First-principles data

formula & space group & functional & electron mean free path λ at 300 K (r2SCAN) [nm] \\
\hline
V$_2$CH & R$\bar{3}$m & phonons alone in r²SCAN, at 300 K & 5.4 \\
CuAuAl$_4$ & P4/mmm & phonons alone in r²SCAN, at 300 K & 18.8 \\
Pd2AuZn & P4/mmm & phonons alone in r²SCAN, at 300 K & 38.2 \\
Cu$_2$PdTe$_3$ & P6$_3$/mmc & phonons alone in r²SCAN, at 300 K & 3.6 \\
LiBe & Fd$\bar{3}$m & phonons alone in r²SCAN, at 300 K & 9.4 \\
Mg3Au4Zn & P4/mmm & phonons alone in r²SCAN, at 300 K & 12.9 \\
NdB2C & R-3m & phonons alone in r²SCAN, at 300 K & 5.6 \\
In7HfO12 & R-3 & phonons alone in r²SCAN, at 300 K & 26.6 \\
MgCu2Ge & Pnma & phonons alone in r²SCAN, at 300 K & 8.6 \\
Ti$_4$GeN$_3$ & P6$_3$/mmc & phonons alone in r²SCAN, at 300 K & 3.9 \\
Sc2BiSe & P63/mmc & phonons alone in r²SCAN, at 300 K & 3.9 \\
SrCu$_8$Au$_4$Zn & I4/mcm & phonons alone in r²SCAN, at 300 K & 15.9 \\